Simulation summary

C5FeSe5 (C2/c) was studied in LDA, where its conduction-band effective mass equals 4.18 m_e. Within r2SCAN+rVV10, BNH$_{5}$Br (Cmc2$_{1}$) (remark: doubtful) is found to have a conduction-band effective mass of 1.06 m_e. Ta$_{2}$O$_{5}$ (Pbam) was studied in GLLB-SC, where its conduction-band effective mass equals 0.86 m_e. Within r2SCAN+rVV10, C$_{5}$H$_{8}$F$_{4}$N$_{2}$O (C2/c) (remark: doubtful) is found to have a conduction-band effective mass of 2.80 m_e.